Within HISS, H interstitial near the nitrided SiO$_{2}$–4H-SiC(11-20) interface (4.9 Å inside a-SiO$_{2}$ from interface 2, coordinated by 1 O (q = +1) or 1 Si (q = -1)) (remark: one site in one model; its depth differs with its charge; the same calculation in HSE06 missed its lab check) is found to have a (+1/-1) charge transition level above the VBM of 4H-SiC of 2.49 eV.